Calculated properties

r2SCAN predicts that Hg5Se4Te4Zn3 (P1, #1) has a ΔE_mix vs. I-42m Hg2SeTe and I-42m Zn2SeTe of 12.31 meV/atom.